zirconium aluminum gallium oxide Zr12AlGaO2 (space group R-3) by DFT-r2SCAN -> density of states within about 0.4 eV of the Fermi level 0.813 states/eV per atom, energy of mixing from Zr6AlO and Zr6GaO in the R-3 structure 0.300 meV/atom
A15 V3Al by DFT (LDA) -> density of states within about 0.4 eV of the Fermi level 1.518 states/eV per atom
ScPdIn2 (space group C2/m), Sn substituting for In (12-fold site), 1 in 16 by SOGGA -> density of states within about 0.4 eV of the Fermi level 0.572 states/eV per atom
PtSeTe (space group C2/m), Sb substituting for Se (site 2 of 2), 1 in 12 by r2SCAN+D3(BJ) -> density of states within about 0.4 eV of the Fermi level 0.289 states/eV per atom
tantalum tungsten molybdenum silicide Ta2W2MoSi10 (space group Fmm2) by DFT-PBEsol -> density of states within about 0.4 eV of the Fermi level 0.222 states/eV per atom
nickel aluminate (NiAl2O4) (space group I41/amd) by DFT-r2SCAN (remark: doubtful: the run may have ended in a false, metastable or unconverged electronic or spin state) -> density of states within about 0.4 eV of the Fermi level 0.125 states/eV per atom
scandium monosulfide (ScS) (space group P63/mmc), indium-for-scandium substitution (In_{Sc}), 1 in 16 by DFT-r2SCAN -> density of states within about 0.4 eV of the Fermi level 0.416 states/eV per atom
Mn-Cr-Ru compound Mn4Cr3Ru (space group Pmmm) by OFR2 (remark: doubtful) -> density of states within about 0.4 eV of the Fermi level 0.877 states/eV per atom, spin polarisation near the Fermi level 48.74 %, largest spin moment on one atom 2.974 μB
CuAu23Si4 (space group I4/mmm) by DFT-HSE06 -> density of states within about 0.4 eV of the Fermi level 0.269 states/eV per atom
La4SnAsS2 (space group P2/m), silicon-for-arsenic substitution (Si_{As}), 1 in 4 by N12 -> density of states within about 0.4 eV of the Fermi level 0.494 states/eV per atom
titanium cobalt germanide TiCoGe (space group P31m), antimony-for-germanium substitution (Sb_{Ge}) (next to 6 Co and 3 Ti), 1 in 9 by DFT-HSE06 -> density of states within about 0.4 eV of the Fermi level 0.283 states/eV per atom, spin polarisation near the Fermi level -26.66 %, net spin moment of the cell 9.258 μB, largest spin moment on one atom 1.710 μB
cubic Laves phase YCo2 (space group Fd-3m), Zr substituting for Y, 1 in 8 by DFT-PBEsol -> density of states within about 0.4 eV of the Fermi level 1.265 states/eV per atom, spin polarisation near the Fermi level -39.39 %, net spin moment of the cell 10.78 μB, largest spin moment on one atom 0.846 μB